Simulation summary

formula, symmetry, case, measured, functional, remark, result
MgYPdAg(110) surface, F-43m, 12.0-Å-thick slab, -, PBEsol, -, work function φ 3.42 eV
SrHN, Cmcm, -, -, HSE06, -, electron band mass 0.34 m₀
SrCu2SiS4(100) surface, I-42m, 15.3-Å-thick slab, bulk SrCu2SiS4 (trigonal): band gap = 3.4 eV, r²SCAN, -, theoretical band gap Eg 1.70 eV
HfTaS2Se2, Cm, "sheet, 1 layer", -, r²SCAN+D3(BJ), -, mean nearest-neighbor separation 2.533 Å; vertical height h between the lowest and highest atoms 3.272 Å; a 3.553 Å; length of lattice vector b 12.34 Å
CaAu6Zn6, P6/mmm, "neutral vacancy on the zinc sublattice, calculated in a cell of 39 atoms", -, HSE12, -, N(E) within ~0.4 eV of EF 0.278 states/eV per atom
Ta3TeI7, P63mc, "atomically thin sheet, 2-layer slab", -, HSE06+D3(BJ), -, theoretical smallest valence-to-conduction band gap at the same k-point 0.652 eV
Mg2ZnN2(100) surface, C2/m, 18.5-Å-thick slab, -, HISS, -, electron affinity χ 3.04 eV
ZrAg5, P4/mmm, "(110) surface, 4.1 Å film", -, r²SCAN+SOC, doubtful, N(E) within ~0.2 eV of EF 0.805 states/eV per atom
CsClF, I4/mmm, -, -, HSE06, -, a 4.295 Å; c 19.30 Å; ρ 3.496 g/cc; mean nearest-neighbor separation 2.481 Å; shortest interatomic distance d_min 2.048 Å
AuCu14Al, Amm2, "neutral gold on the copper site (site 2 of 7), supercell size: 48 atoms, reference: pure elements", -, HSE06, doubtful: it includes the strain energy of another functional's geometry, defect formation energy 0.05 eV
CaF2-type nickel disilicide, -, "tungsten on the nickel site, substituted fraction x = 1/16", -, PBEsol, -, energy of substitution 1.86 eV
Pb5CdS6, P-3m1, -, -, r²SCAN, -, theoretical band gap Eg 0.79 eV
Ag4Al3, R3, "neutral vacancy on the silver sublattice (site 2 of 2), supercell of 28 atoms, under silver-rich conditions", -, vdW-DF2, doubtful: it includes the strain energy of another functional's geometry, defect formation energy -0.52 eV
AgNCO, P21/m, "hydrogen on the oxygen site, substituted fraction x = 1/8", -, LDA, doubtful: it includes the strain energy of another functional's geometry, energy of substitution 1.43 eV
Ca2NH, Fd-3m, -, -, PBEsol, -, theoretical largest energy gap near the Fermi level 1.648 eV; theoretical energy gap between occupied and unoccupied states 1.648 eV
Sr3CaPt2Pd, R3m, -, -, r²SCAN, -, bulk modulus K 48 GPa
Sc4Ga2CN, P-3m1, "neutral vacancy on the scandium sublattice (next to 3 C), supercell size: 32 atoms, reference: pure elements", -, HSE06, doubtful: it includes the strain energy of another functional's geometry, defect formation energy 6.32 eV
Mg3HgTe4, P-43m, "phosphorus on the tellurium site, substituted fraction x = 1/16", -, SCAN+rVV10, doubtful: it includes the strain energy of another functional's geometry, energy of substitution 1.78 eV
Li2Cd2Ti, P4/m, -, -, r²SCAN, doubtful, formation enthalpy -0.02 eV per atom
TlInF3(010) surface, C2/m, 4.4-Å-thick slab, -, HISS, -, theoretical band gap Eg 4.75 eV
In4PAsSb2, I-42m, "neutral phosphorus self-interstitial, calculated in a cell of 32 atoms", -, HSE06, -, theoretical energy gap between occupied and unoccupied states 0.000 eV
HfCoAl5, P4/mmm, "neutral cobalt on the aluminum site (12-fold site), calculated in a cell of 28 atoms", -, LDA, -, N(E) within ~0.4 eV of EF 0.338 states/eV per atom
In2Sb2S3Te3, Pm, "sheet, 1 layer", -, LDA, doubtful, work function φ 5.43 eV
Cd3ZnS3Te(010) surface, Cm, 10.3-Å-thick slab, -, PBEsol, -, electron affinity χ 4.11 eV
In3Ga4P4As3, R3m, "neutral Ga vacancy (next to 1 As and 3 P), 42-atom cell", -, r²SCAN, -, mean radial displacement of the defect's first coordination shell (positive outward) 0.008 Å; largest displacement magnitude among host-lattice atoms 0.167 Å
SrFeB, P4/nmm, "sodium on the strontium site, substituted fraction x = 1/8", -, PBEsol, -, a 3.695 Å; c 8.608 Å; average distance from the dopant site to its 9 nearest neighbors 3.085 Å; lattice volume change on a per-atom basis -0.373 %
MgBi2Te4, -, "Pb substituting for Bi in a sheet, 1 in 8", -, SG4, doubtful, work function φ 5.06 eV
Sc2TiN3, I4/mmm, "phosphorus on the nitrogen site (next to 5 Sc and 1 Ti), substituted fraction x = 1/15", -, PBEsol+DMFT, -, maximum long-time d-shell magnetic moment in the paramagnetic phase 0.088 μB; instantaneous d-shell moment (maximum over sites) 1.428 μB
Li2Nb2Se3S(11-20) surface, P3m1, 5.2-Å-thick slab, -, PBEsol, -, VBM depth below vacuum 4.61 eV
Ca6VO8, I4/mmm, "neutral calcium self-interstitial, calculated in a cell of 30 atoms", -, OFR2, "doubtful: the average over energy may be far from the value at the Fermi level itself, and can even change the other way", N(E) within ~0.4 eV of EF 0.162 states/eV per atom
Ba3RhC3N3(0001) surface, P63/m, 11.5-Å-thick slab, -, HISS, -, theoretical smallest valence-to-conduction band gap at the same k-point 0.467 eV
WAl5, P6322, "tin on the aluminum site (site 1 of 3), substituted fraction x = 1/30", -, r²SCAN, -, a 4.900 Å; c 8.859 Å; average distance from the dopant site to its 12 nearest neighbors 2.851 Å; lattice volume change on a per-atom basis 1.601 %